- gaseous Mo(CH3CH2O)Cl3: ωB97M-V//ωB97X-D3(BJ) 2S+1 (ground state) 3